RPBE gives Sc2YGaAs4 (Pmmm) (at 5 GPa) a DOS within ~0.2 eV of E_F of 0.196 states/eV per atom. optB88-vdW predicts that TaS2 (R-3m) has a DOS within ~0.2 eV of E_F of 0.495 states/eV per atom and a Fermi-surface average of v_F of 5.229 10⁵ m/s. LDA gives AuCu2 (P-3m1) (uniaxially strained by -2% along [0001]) a DOS within ~0.2 eV of E_F of 0.284 states/eV per atom, a Fermi-surface average of v_F of 10.63 10⁵ m/s and a σ (uniaxial, tension positive) of -4.075 GPa. PBE+D3 gives Lu2SbBi (R-3m) a DOS within ~0.2 eV of E_F of 0.151 states/eV per atom and a Fermi-surface average of v_F of 7.358 10⁵ m/s. PBE+D3(BJ) predicts that WReS4 (P-6m2) has a DOS within ~0.2 eV of E_F of 0.599 states/eV per atom. GGA-PBE gives Nb2C (P-3m1) (applied [11-20]–[0001] shear of +0.75%) a DOS within ~0.2 eV of E_F of 0.458 states/eV per atom, a strain energy of 0.122 meV atom⁻¹ and a shearing stress (τ) of 0.341 GPa. r²SCAN gives WTiO4 (Cmmm) a DOS within ~0.2 eV of E_F of 0.578 states/eV per atom. LDA predicts that SrSnPb2 (P4/mmm) (remark: doubtful) has a DOS within ~0.2 eV of E_F of 0.411 states/eV per atom and a Fermi-surface average of v_F of 4.642 10⁵ m/s. rSCAN predicts that hcp Ru (P63/mmc) has a DOS within ~0.2 eV of E_F of 0.783 states/eV per atom and a Fermi-surface average of v_F of 6.683 10⁵ m/s. rSCAN predicts that PbHgTe2 (R-3m) has a DOS within ~0.2 eV of E_F of 0.308 states/eV per atom and a Fermi-surface average of v_F of 6.080 10⁵ m/s. GGA-PBEsol predicts that Ti3Mo2Cu5 (P3m1) (at 10 GPa) has a DOS within ~0.2 eV of E_F of 0.888 states/eV per atom. r²SCAN gives TiWCN (R3m) (at 12 GPa) a DOS within ~0.2 eV of E_F of 0.303 states/eV per atom and a Fermi-surface average of v_F of 6.763 10⁵ m/s.